DFT-r2SCAN run on Zn3Se2S in Cc finished: refractive indices for light polarised (at θ = 80° from z and φ = 180° from x) = 2.464, refractive indices for light polarised (along b) = 2.465, refractive indices for light polarised (at θ = 10° from z and φ = 0° from x) = 2.466